Simulation summary

amorphous In-Zn oxide (In:Zn = 1:5), O atom (bonded to 4 Zn; 3.21 Å from the defect) at interstitial H (charge +1; as a hydroxyl; nearest metals Zn at 2.4 Å, Zn at 2.5 Å, Zn at 2.5 Å, Zn at 2.6 Å and Zn at 2.6 Å); HSE06 on r²SCAN geometries (remark: such values missed their lab check; a learned potential made the glass; includes a lasting rearrangement of the glass; the sign means little, as η is near 1); electric quadrupole coupling constant C_Q of the O-17 nucleus: 2.54 MHz
a-InGaO (In:Ga = 2:1), O atom (bonded to 3 In at 2.08 to 2.13 Å), defect-free quenched configuration #4; DFT-r2SCAN (remark: such values missed their lab check; a learned potential made the glass); electric quadrupole coupling constant C_Q of the O-17 nucleus: 3.42 MHz; EFG asymmetry parameter η: 0.49
a-InZnO (In:Zn = 1:2), O atom (bonded to 2 In and 2 Zn; 3.25 Å from the defect) at an O vacancy (charge +2; the missing O was bonded to 3 In and 1 Zn; nearest metals In at 2.2 Å, Zn at 2.2 Å, In at 2.5 Å, In at 2.5 Å and Zn at 3.2 Å); HSE06 on r²SCAN geometries (remark: such values missed their lab check; a learned potential made the glass; includes a lasting rearrangement of the glass); electric quadrupole coupling constant C_Q of the O-17 nucleus: -3.26 MHz
In-Ga-Zn oxide (amorphous, 2:3:1 metal atomic ratio), O atom (neighbours Ga at 1.90 Å (which has 5 O), Ga at 1.98 Å (4 O), In at 2.11 Å (5 O), Zn at 2.20 Å (5 O); 2.47 Å from the defect) at an O vacancy (charge 0; the missing O was bonded to 2 In and 2 Ga; nearest metals Ga at 1.6 Å, In at 1.8 Å, In at 2.5 Å, Ga at 2.8 Å and Zn at 2.9 Å); DFT-r2SCAN (remark: such values missed their lab check; a learned potential made the glass); electric quadrupole coupling constant C_Q of the O-17 nucleus: 4.79 MHz; EFG asymmetry parameter η: 0.65
a-GaZnO (Ga:Zn = 2:1), O atom (bonded to 2 Ga and 1 Zn; 3.05 Å from the defect) at an O vacancy (charge +2; the missing O was bonded to 2 Ga and 1 Zn; nearest metals Ga at 2.3 Å, Ga at 2.5 Å, Ga at 2.6 Å, Zn at 3.1 Å and Ga at 3.4 Å); HSE06 on r²SCAN geometries (remark: such values missed their lab check; a learned potential made the glass); electric quadrupole coupling constant C_Q of the O-17 nucleus: 6.52 MHz
amorphous In-Ga-Zn oxide (In:Ga:Zn = 1:2:1), O atom (bonded to 2 In and 1 Ga; 3.90 Å from the defect) at an O vacancy with one H 3.9 Å away (charge -1; as H on metal; the missing O was bonded to 2 Ga and 1 Zn; the metals nearest to the vacant site are Ga at 1.3 Å, Ga at 2.1 Å, In at 2.1 Å, Ga at 3.3 Å and Ga at 3.4 Å); HSE06 on r²SCAN geometries (remark: such values missed their lab check; a learned potential made the glass; metals trap two of the electrons, and in HSE06 such forms are almost never as stable as charge +1); electric quadrupole coupling constant C_Q of the O-17 nucleus: 5.66 MHz
amorphous In-Ga-Zn oxide (In:Ga:Zn = 1:4:1), O atom (bonded to 3 Ga; 3.21 Å from the defect) at an O vacancy holding two H (charge 0; as two H on metals; the missing O was bonded to 1 In, 1 Ga and 2 Zn; nearest metals Zn at 1.9 Å, Zn at 2.0 Å, In at 2.2 Å, Ga at 2.3 Å and Ga at 3.6 Å); LAK on r²SCAN geometries (remark: such values missed their lab check; a learned potential made the glass; includes a lasting rearrangement of the glass); electric quadrupole coupling constant C_Q of the O-17 nucleus: 3.81 MHz
amorphous Ga-Zn oxide (Ga:Zn = 1:1), O atom (bonded to 3 Ga at 1.85 to 1.98 Å), defect-free, quenched sample 5; HSE06 on r²SCAN geometries (remark: such values missed their lab check; a learned potential made the glass); electric quadrupole coupling constant C_Q of the O-17 nucleus: 5.47 MHz
In-Ga-Zn oxide (amorphous, 3:1:1 metal atomic ratio), O atom (bonded to 3 In and 1 Zn; 2.58 Å from the defect) at an O vacancy holding one H (charge +1; as H on metal; the missing O was bonded to 4 In; nearest metals In at 2.1 Å, In at 2.2 Å, In at 2.6 Å, In at 2.6 Å and In at 3.7 Å); HSE06 on r²SCAN geometries (remark: such values missed their lab check; a learned potential made the glass); electric quadrupole coupling constant C_Q of the O-17 nucleus: 2.73 MHz
a-InZnO (In:Zn = 5:1), O atom (bonded to 4 In; 2.48 Å from the defect) at an O vacancy (charge +2; the missing O was bonded to 3 In; nearest metals In at 1.9 Å, In at 2.0 Å, In at 2.2 Å, In at 3.7 Å and In at 3.9 Å); LAK on r²SCAN geometries (remark: such values missed their lab check; a learned potential made the glass); electric quadrupole coupling constant C_Q of the O-17 nucleus: 2.34 MHz
a-InGaZnO4, O atom (bonded to 2 Ga and 1 Zn; to 1 In, 2 Ga and 1 Zn without the defect; 2.75 Å from the defect) at an O vacancy holding one H (charge -1; as H on metal; the missing O was bonded to 1 In, 1 Ga and 1 Zn; nearest metals Zn at 1.7 Å, In at 1.9 Å, Ga at 2.3 Å, Ga at 2.6 Å and Ga at 3.1 Å); DFT-r2SCAN (remark: such values missed their lab check; a learned potential made the glass; it may ionize in a larger cell; metals trap two of the electrons, and in HSE06 such forms are almost never as stable as charge +1); electric quadrupole coupling constant C_Q of the O-17 nucleus: -3.77 MHz; EFG asymmetry parameter η: 0.59
a-GaZnO (Ga:Zn = 5:1), O atom (bonded to 2 Ga and 1 Zn; 3.58 Å from the defect) at an O vacancy (charge 0; the missing O was bonded to 3 Ga; nearest metals Ga at 1.6 Å, Ga at 1.7 Å, Ga at 2.1 Å, Zn at 2.8 Å and Ga at 3.0 Å); LAK on r²SCAN geometries (remark: such values missed their lab check; a learned potential made the glass; the sign means little, as η is near 1); electric quadrupole coupling constant C_Q of the O-17 nucleus: 5.11 MHz
amorphous In-Ga oxide (In:Ga = 1:2), O atom (bonded to 1 In and 2 Ga; 2.64 Å from the defect) at an O vacancy holding two H (charge +2; as one H on metal and a hydroxyl; the missing O was bonded to 2 In and 1 Ga; nearest metals Ga at 1.9 Å, In at 2.7 Å, Ga at 3.0 Å, Ga at 3.2 Å and In at 3.4 Å); LAK on r²SCAN geometries (remark: such values missed their lab check; a learned potential made the glass); electric quadrupole coupling constant C_Q of the O-17 nucleus: 5.15 MHz
amorphous In-Zn oxide (In:Zn = 1:3), O atom (bonded to 1 In and 4 Zn; 3.24 Å from the defect) at an O vacancy with one H 2.4 Å away (charge -1; as H on metal; the missing O was bonded to 1 In and 3 Zn; the metals nearest to the vacant site are In at 1.7 Å, Zn at 1.8 Å, Zn at 2.0 Å, Zn at 2.3 Å and In at 3.3 Å); HSE06 on r²SCAN geometries (remark: such values missed their lab check; a learned potential made the glass; it may ionize in a larger cell; metals trap two of the electrons, and in HSE06 such forms are almost never as stable as charge +1); electric quadrupole coupling constant C_Q of the O-17 nucleus: 2.51 MHz
a-InGaO (In:Ga = 3:1), O atom (bonded to 4 In; 3.71 Å from the defect) at an O vacancy (charge 0; the missing O was bonded to 3 In and 1 Ga; nearest metals In at 1.5 Å, In at 2.4 Å, Ga at 2.5 Å, In at 2.6 Å and In at 2.8 Å); LAK on r²SCAN geometries (remark: such values missed their lab check; a learned potential made the glass; it may ionize in a larger cell; includes a lasting rearrangement of the glass; the sign means little, as η is near 1); electric quadrupole coupling constant C_Q of the O-17 nucleus: 1.89 MHz
amorphous In-Zn oxide (In:Zn = 2:1), O atom (bonded to 3 In and 1 Zn at 2.07 to 2.20 Å), defect-free, quenched sample 3; HSE06 on r²SCAN geometries (remark: such values missed their lab check; a learned potential made the glass); electric quadrupole coupling constant C_Q of the O-17 nucleus: -2.92 MHz
a-GaZnO (Ga:Zn = 1:2), O atom (bonded to 2 Ga and 2 Zn; 3.36 Å from the defect) at an O vacancy (charge 0; the missing O was bonded to 2 Ga and 1 Zn; nearest metals Zn at 1.5 Å, Ga at 1.9 Å, Ga at 2.4 Å, Zn at 3.2 Å and Zn at 3.4 Å); DFT-r2SCAN (remark: such values missed their lab check; a learned potential made the glass; the sign means little, as η is near 1); electric quadrupole coupling constant C_Q of the O-17 nucleus: 2.21 MHz; EFG asymmetry parameter η: 0.96
amorphous In-Ga oxide (In:Ga = 1:1), O atom (bonded to 2 In and 1 Ga; 3.17 Å from the defect) at an O vacancy with one H 2.1 Å away (charge -1; as H on metal; the missing O was bonded to 1 In and 2 Ga; the metals nearest to the vacant site are Ga at 1.4 Å, In at 1.7 Å, Ga at 2.5 Å, Ga at 3.4 Å and Ga at 3.4 Å); HSE06 on r²SCAN geometries (remark: such values missed their lab check; a learned potential made the glass; the structure isn't a minimum in HSE06; metals trap two of the electrons, and in HSE06 such forms are almost never as stable as charge +1); electric quadrupole coupling constant C_Q of the O-17 nucleus: 5.24 MHz
In-Ga-Zn oxide (amorphous, 4:1:1 metal atomic ratio), O atom (bonded to 3 In; 3.81 Å from the defect) at interstitial H (charge -1; as H on metal; nearest metals In at 1.8 Å, In at 2.1 Å, Zn at 3.0 Å, In at 3.1 Å and In at 3.4 Å); LAK on r²SCAN geometries (remark: such values missed their lab check; a learned potential made the glass; usually not the lowest form at this charge); electric quadrupole coupling constant C_Q of the O-17 nucleus: 3.15 MHz
a-InGaO (In:Ga = 1:5), O atom (bonded to 1 In and 2 Ga; 2.45 Å from the defect) at interstitial H (charge +1; as a hydroxyl; nearest metals Ga at 2.4 Å, Ga at 2.6 Å, Ga at 2.7 Å, In at 2.8 Å and In at 2.9 Å); HSE06 on r²SCAN geometries (remark: such values missed their lab check; a learned potential made the glass); electric quadrupole coupling constant C_Q of the O-17 nucleus: 5.50 MHz
In-Ga-Zn oxide (amorphous, 10:1:1 metal atomic ratio), O atom (bonded to 3 In; 3.86 Å from the defect) at interstitial H (charge -1; as H on metal; nearest metals In at 1.9 Å, In at 2.1 Å, Ga at 2.3 Å, Ga at 2.6 Å and In at 2.8 Å); LAK on r²SCAN geometries (remark: such values missed their lab check; a learned potential made the glass; usually not the lowest form at this charge); electric quadrupole coupling constant C_Q of the O-17 nucleus: 4.69 MHz